Simulation summary

Within r2SCAN+rVV10, HfCl4 adsorbed on a full inhibitor layer of butylphosphonic acid (bound by BuPO3H2 + H* → PC4H10O3* + H2; 5.1 per nm²) on Si(100)-(2×1):H with one H per dimer atom (1.18 nm² cell) (remark: not checked against measurements) is found to have a molecular adsorption energy (negative if bound) of -0.43 eV.
(cyclopentadienyl)tris(dimethylamido)hafnium adsorbed on a full inhibitor layer of trimethoxy(phenyl)silane (bound by SiPh(OMe)3 + H* → SiC8H11O2* + CH4O; 2.1 per nm²) on a-SiO$_2$ with a surface OH coverage of 4.1 per nm² (1.45 nm² cell) was studied in ωB97M-V//r2SCAN+rVV10 (remark: not checked against measurements; one patch of a glass that a learned potential made; the slab has a lower form), where its molecular adsorption energy (negative if bound) equals -0.87 eV.
Within rev-vdW-DF2//r2SCAN+rVV10, H2O adsorbed on a full inhibitor layer of pyrrole (bound by pyrrole → C4H4N* + ½ H2; 4.0 per nm²) on clean (111) surface of copper (1.48 nm² cell) (remark: r2SCAN+rVV10 missed its lab check on layers' densities and losses; includes a rearrangement of the surface) is found to have a molecular adsorption energy (negative if bound) of -0.35 eV.
Bis(ethylcyclopentadienyl)ruthenium adsorbed on a full inhibitor layer of hexanethiol (bound by HexSH → C6H13S* + ½ H2; 5.6 per nm²) on bare (100) face of TiN (1.78 nm² cell) was studied in rev-vdW-DF2//r2SCAN+rVV10 (remark: not checked against measurements; its electronic state is in doubt), where its molecular adsorption energy (negative if bound) equals -0.43 eV.
H2 adsorbed on amorphous Al$_2$O$_3$ surface with OH groups at a density of 7.2 nm⁻², following the adsorption step Ru(PhEt)(Et-chd) + O-H* → O-Ru(PhEt)(Et-chd·H)* (1.11 nm² cell) was studied in rev-vdW-DF2//r2SCAN+rVV10 (remark: not checked against measurements; one patch of a glass that a learned potential made; the slab has a lower form), where its molecular adsorption energy (negative if bound) equals -0.11 eV.
Bis(diethylamino)silane adsorbed on a full inhibitor layer of (dimethylamino)trimethylsilane (bound by SiMe3(NMe2) → SiC5H14N* + ½ H2; 2.0 per nm²), less one molecule per cell, on clean (110) surface of molybdenum (1.54 nm² cell) was studied in optB88-vdW//r2SCAN+rVV10 (remark: not checked against measurements), where its molecular adsorption energy (negative if bound) equals -3.12 eV.
Within rev-vdW-DF2//r2SCAN+rVV10, (cyclopentadienyl)trimethoxohafnium adsorbed on a full inhibitor layer of acetic acid (bound by AcOH → C2H3O2* + ½ H2; 7.6 per nm²) on clean (0001) surface of ruthenium (1.57 nm² cell) (remark: not checked against measurements) is found to have a molecular adsorption energy (negative if bound) of -0.45 eV.
Within rev-vdW-DF2//r2SCAN+rVV10, MoCl5 adsorbed on a full inhibitor layer of (dimethylamino)trimethylsilane (bound by SiMe3(NMe2) + H* → SiC3H9* + C2H7N; 2.5 per nm²), less one molecule per cell, on a-HfO$_2$ with a surface OH coverage of 6.7 per nm² (1.19 nm² cell) (remark: not checked against measurements; includes a rearrangement of the surface; one patch of a glass that a learned potential made) is found to have a molecular adsorption energy (negative if bound) of -1.82 eV.
MoOCl4 adsorbed on a full inhibitor layer of butylphosphonic acid (bound by BuPO3H2 → PC4H10O3* + ½ H2; 5.4 per nm²) on clean (110) surface of tungsten (1.48 nm² cell) was studied in r2SCAN+rVV10 (remark: not checked against measurements; the adsorbed precursor is ionized, so this holds only at about one per cell), where its molecular adsorption energy (negative if bound) equals -2.44 eV.
Within HSE06-D3(BJ)//r2SCAN+rVV10, HfCl4 adsorbed on a full inhibitor layer of HCOOH (bound by HCOOH + NH2* → CHO2* + NH3; 4.3 per nm²), less one molecule per cell, on amorphous Si$_3$N$_4$ with surface densities of 4.3 NH$_2$ and 4.3 NH per nm² (1.16 nm² cell) (remark: not checked against measurements; one patch of a glass that a learned potential made; the slab has a lower form) is found to have a molecular adsorption energy (negative if bound) of -1.54 eV.
Within optB88-vdW//r2SCAN+rVV10, dimethylbis(methylcyclopentadienyl)hafnium adsorbed on hydroxylated m-ZrO$_2$($\bar{1}$11), bridging OH coverage 4.5 nm⁻² (1.33 nm² cell) (remark: not checked against measurements) is found to have a molecular adsorption energy (negative if bound) of -1.20 eV.